Calculations on monoclinic IrMg$_3$O$_6$ in P2$_1$/c with r2SCAN meta-GGA yield a bulk modulus K of 151 GPa. Calculations on hexagonal HgTi$_3$C$_2$ in P6$_3$/mmc with r2SCAN meta-GGA yield a calculated bandgap energy of 0.00 eV. With r2SCAN meta-GGA, we obtain for ZrTiMnFe3 in R3m a heat of formation of -0.20 eV atom⁻¹. Calculations on monoclinic NiZnY$_2$Se$_5$ in Cm (no spin) with r2SCAN+rVV10 yield a mass density of 5.22 g cm⁻³, a cohesive energy (E$_{coh}$) of 4.60 eV atom⁻¹ and a total density of states (TDOS) at E$_F$ of 0.187 per eV per atom. With DD-RSH-CAM with spin-orbit coupling, we obtain for LaMoN3 in Pna21 a calculated DD-RSH-CAM direct–fundamental gap difference E$_g$,dir − E$_g$ of 0.00 eV. With PBEsol+DMFT at 600 K with a fixed double counting, paramagnetic, we obtain for tetragonal Ga$_4$CoV$_4$Ta in P4/m (double counting: fixed, bands: pbesol, kelvin: 600) a DMFT-calculated electronic gap of the paramagnet of 0.0 eV, a DMFT quasiparticle mass enhancement m*/m$_b$ of 1.62, a Sommerfeld coefficient γ per formula unit from DMFT of 31.8 mJ/(mol K²), a maximum persistent local magnetic moment along one axis in the paramagnetic state (DMFT) of 0.70 μB and a largest equal-time local moment ⟨m_z²⟩^(1/2) from dynamical mean-field theory (DMFT) of 1.92 μB. With diffusion Monte Carlo on cohesion (with LDA's fixed nodes), we obtain for tetragonal SrHI in P4/nmm a DMC cohesive energy of 3.19 eV atom⁻¹. Calculations on orthorhombic SiS in Pmna with r2SCAN+rVV10 yield a mass density of 2.22 g cm⁻³, a ΔE vs. competing phases of 92 meV/atom and a cohesive energy (E$_{coh}$) of 4.42 eV atom⁻¹. When SiS (phase not stated) is measured, the density is 1.85 g/cm³. With r2SCAN meta-GGA, we obtain for tetragonal Ba$_5$C$_2$F$_2$ in I4/mmm a calculated bandgap energy of 0.00 eV. Calculations on cubic In$_7$Si in Im$\bar{3}$m with r2SCAN meta-GGA yield a net magnetization of 0.00 μB/atom. With r2SCAN meta-GGA, we obtain for orthorhombic Al$_3$Mo$_2$Sr$_3$ in Pmm2 a mass density of 3.68 g cm⁻³, a ΔE vs. competing phases of 73 meV/atom, a cohesive energy (E$_{coh}$) of 3.59 eV atom⁻¹ and a total density of states (TDOS) at E$_F$ of 0.64 per eV per atom. With r2SCAN+rVV10, we obtain for monoclinic Ta$_2$TiO$_7$ in C2/c (no spin) a heat of formation of -3.19 eV atom⁻¹. With r2SCAN meta-GGA, we obtain for tetragonal YCaH$_4$(101) in P4/mmm an electron work function of 2.88 eV. Calculations on tetragonal Mn$_4$Co$_2$MgLiS$_8$(112) in P$\bar{4}$2m with r2SCAN meta-GGA yield a specific surface energy of 0.69 J/m^2. With r2SCAN meta-GGA, we obtain for monoclinic BeCd$_2$O$_3$ in C2/c a mass density of 6.17 g cm⁻³, a ΔE vs. competing phases of 127 meV/atom and a cohesive energy (E$_{coh}$) of 4.11 eV atom⁻¹. With DFT (PBEsol), we obtain for monoclinic Mo$_7$Nb$_5$Ba$_9$O$_{36}$ in C2 a net magnetization of 0.00 μB/atom.